monoclinic zirconium oxide, interstitial zirconium, charge +4, atom: Zr with 7 O at 1.98 to 2.47 Å and 1 Zr at 2.69 Å, part of the defect | r²SCAN | Zr Bader charge q (ground state): 2.44 e | Bader charge difference Δq of Zr (defective minus pristine crystal): -0.22 e